DFT results

Crystal  Symmetry  Theory  Energy relative to competing phases [meV/atom]
Zn₉B₂N₈  P2₁3, #198  r²SCAN  196